First-principles data

Crystal & Symmetry & Case & Theory & Result \\
\hline
Pt5Ni & P-62m, hexagonal & (10-10) surface, t_film = 4.1 Å & HISS & net magnetic moment μ 0.8 μB/atom \\
TiTa2NbC4 & P4mm & (110) surface, 11.0 Å film & PET-OMAD-S (machine-learned potential) & specific surface energy 1.7 J m-2 \\
In3Ga3P2Sb3As & P1, triclinic & - & evGW0@r²SCAN & calculated band-gap energy 0.5 eV \\
FrCs3H4O4 & P1, triclinic & - & HSE06 hybrid DFT & average bond length from Cs to its 11 closest atoms 3.222 Å \\